First-principles data

[r2SCAN+rVV10] Ac3K4S8U (R-3m, #166): net magnetization = 0.00 μ_B/atom
[r2SCAN+U] Ca2NpMoO6 (P21/c): net magnetization = 0.50 μ_B/atom